Calculated properties

Compound	Space group	Case	Functional	Remark	Result
O-deficient site (V_O) with 2 H added, close to the a-Al2O3/a-InGa3Zn2O8 interface	-	0.8 Å deep in a-InGa3Zn2O8, measured from interface 2	r²SCAN	one site in one model; one charge is only metastable; the glass itself may hold the carrier; the passivant doesn't stay bonded at the defect; an unsure charge correction; the same calculation in HSE06 missed its lab check	thermodynamic charge-state transition energy (+4/+2) measured from the valence band top of amorphous InGa3Zn2O8 2.03 eV
adsorbate-free Mo (110) facet	-	C atom (bonded to O and W, and to 3 Mo of the surface; C-O 1.26 Å, C-W 2.23 Å, C-surface Mo 2.08 to 2.60 Å) of intact adsorbed W(CO)6, adsorbate coverage of 0.89 per nm²	RPBE ΔSCF on r2SCAN+rVV10 geometries	its lab check passed, but had no case like this; partly dissociated, with a bond stretched by over 18%	carbon 1s electron binding energy below the Fermi level after calibration against a single experimental peak 284.91 eV
IGZO (InGaZnO4)	P2/m	sulfur dopant on an oxygen site (S_O), Ga and Zn ordered in rows, charge +1, spin 1/2, on the O site with 2 Ga and 2 Zn at a mean 2.03 Å, about Cs symmetry, nucleus: Ga with 3 O at 1.82 to 1.89 Å and 1 S at 2.25 Å, 2.25 Å from the atom with the most spin, mean of 2 alike	r2SCAN on HSE06 geometries	this charge is never the stable one; the sign means little, as η is near 1	⁶⁹Ga quadrupolar coupling constant CQ -26.7 MHz
bare (0001) face of ruthenium	-	reaction [C3H9OSi]* + Hf(NMe2)4 → NMe2* + [C3H9OSi]Hf(NMe2)3* (Hf(NMe2)4 = tetrakis(dimethylamido)hafnium) at a full inhibitor layer of methoxytrimethylsilane (bound by SiMe3(OMe) → SiC4H11O* + ½ H2; 2.5 per nm²), 1.57 nm² periodic slab, gas held at 10 Pa	transition-state theory on r2SCAN+rVV10	not checked against measurements; from a constrained structure, not a true saddle; the product can fall back, so it assumes a further step that takes 1 s; with estimated vibrations	log10(net TOF / s⁻¹) at 150 °C, without competing reactions -21.1; log10(net TOF / s⁻¹) at 250 °C, without competing reactions -20.9; log10(net TOF / s⁻¹) at 350 °C, without competing reactions -20.7
α-quartz SiO2(0001) with 9.7 geminal silanols per nm²	-	etch step (*O)2SiCl2 + HF(g) → (*O)SiCl2F + *OH (HF breaking the Si-O back bond), 1.44 nm² cell	r2SCAN+rVV10	-	d(Si–F) of the new bond in the product 1.59 Å; d(O–H) of the new bond in the product 0.97 Å
bare (111) face of platinum	-	reaction MoO2Cl2 → MoO2Cl* + Cl* at a full inhibitor layer of aniline (bound by aniline → aniline*; 1.8 per nm²), less one molecule per cell,, 1.67 nm² periodic slab, gas held at 10 Pa	transition-state theory on rev-vdW-DF2//r2SCAN+rVV10	not checked against measurements; with estimated vibrations	Arrhenius activation energy for reaction from the adsorbed state (400 °C) 0.27 eV; log10 k_fwd (k_fwd in s⁻¹, adsorbed reactant) at 400 °C 11.2; log10 of the rate constant of the reverse reaction in s⁻¹ at 400 °C 9.3; log10 of the site-normalized forward reaction rate in s⁻¹ at 400 °C, treating the reaction as irreversible 4.2
gas-phase reaction GeMe3(NMe2) → GeHMe3 + MeN=CH2	-	-	transition-state theory on CCSD(T)//PBE0-D3(BJ)	not checked against measurements	log10[k∞(200 °C)/s⁻¹] -24.5; log10[k∞(300 °C)/s⁻¹] -17.8; log10[k∞(400 °C)/s⁻¹] -13.2
clean GaN(10-10)	-	band of the torsion of OH bonded to Ga (one mode per cell) at the reacting site after the step H2O(g) → OH* + H* (at two bonded surface atoms (bare Ga and bare N)), A_cell = 1.3 nm²	rev-vdW-DF2	the product may have lower forms	harmonic vibrational frequency 438 cm-1
gaseous Sb(NH2)	-	name: amidoantimony	ωB97M-V//ωB97X-D3(BJ)	not checked against measurements; a ground state's spin is unsure	ionisation energy (vertical) 7.54 eV; first adiabatic ionization energy 7.31 eV; VEA 0.89 eV; adiabatic electron affinity (EA_a) 0.96 eV
Si adatom on the Hf/Si-terminated (110) surface of FeB-type HfSi	-	ideal bulk-truncated surface	r²SCAN	not checked against measurements; another, rearranged cut of this plane is lower; this ideal face wouldn't be stable in equilibrium	ν0 along [001] from the Vineyard formula 8.5 THz; imaginary frequency of the transition state for diffusion along [001] (absolute value) 2.7 THz
rhombohedral BaTiO3	R3m	F on O's site	HSE	a further charge may be stable; this method missed its lab check	most positive thermodynamically stable charge state 1 e; minimum stable charge q_min 0.00 e
amorphous In-Ga-Zn-O (In:Ga:Zn = 1:1:4)	-	In atom (with a share of the trapped electrons; neighbours O at 2.08, 2.12, 2.17 and 2.17 Å; nearest metal Ga at 2.77 Å; 2.55 Å from the defect) at an O vacancy holding one H (charge -1; as H on metal; the missing O was bonded to 1 In and 2 Zn; nearest metals Zn at 1.9 Å, Zn at 1.9 Å, In at 2.5 Å, Zn at 3.0 Å and Ga at 3.1 Å)	LAK on r2SCAN geometries	such values missed their lab check, which had only other elements; a learned potential made the glass; metals trap two of the electrons, and in HSE06 such forms are almost never as stable as charge +1; includes a lasting rearrangement of the glass	indium-115 quadrupolar coupling C_Q 164 MHz; quadrupolar asymmetry 0.12